{"formula": "Au3 Cu2", "case": "(001) slab, approximately 13 Å in thickness, {111}-oriented with respect to the parent tetragonal axes", "xc": "HSE", "calculated energy band gap [eV]": 0.0}
{"formula": "Pd2Au2Bi", "sg": "P4/mbm", "case": "(100) surface, 7.2 Å film", "xc": "HSE", "calculated energy band gap [eV]": 0.0}
{"formula": "Mn1 Ta1", "case": "(110) slab, ca. 13 Å thick, outermost manganese exchanged for cobalt", "xc": "HSE", "calculated energy band gap [eV]": 0.0}
{"formula": "Mo4 W3 (110) surface", "sg": "C2/m, No. 12", "case": "4.3 Å thick film", "xc": "r²SCAN", "calculated energy band gap [eV]": 0.0}
{"formula": "dilithium oxide (100) surface", "sg": "P4_2/mnm, No. 136", "case": "10.7 Å thick film", "xc": "r²SCAN", "calculated energy band gap [eV]": 2.5, "lab value": "bulk Li2O (Fm-3m): band gap 8.0 eV (single crystal)"}
{"formula": "molybdenum(IV) telluride", "sg": "P-6m2, No. 187", "case": "two-dimensional (2D) nanosheet, 4L", "xc": "LAK", "calculated energy band gap [eV]": 1.1, "lab value": "MoTe2 (phase not stated): optical gap 1.1 eV (monolayer, A-exciton energy)"}
{"formula": "Hf1 S6 Zr2", "sg": "P-31m, No. 162", "xc": "HSE06+D3(BJ)", "calculated energy band gap [eV]": 1.7}
{"formula": "Al3 As5 B2 (100) surface", "sg": "I-4m2, No. 119", "case": "5.6 Å thick film", "xc": "HISS", "calculated energy band gap [eV]": 0.0}